Calculated properties

According to DFT (LDA), MgGeP2 (I-42d) has a calculated band gap of 1.40 eV. Experiment gives MgGeP2 (sphalerite, F-43m) a band gap of 2.0 eV.